Simulation summary

cubic ZrRu2Sn in Fm-3m by vdW-DF3-opt2 → DOS near EF (about ±0.4 eV) 0.218 states/eV per atom
trigonal Ba3Ti2InO9 in P-3m1, neutral Ti vacancy (VTi), calculated in a cell of 30 atoms by r²SCAN → DOS near EF (about ±0.4 eV) 0.327 states/eV per atom, spin polarisation near the Fermi level -47.27 %, total spin moment per cell 5.998 Bohr magnetons, largest single-site spin moment (m_max) 0.947 Bohr magnetons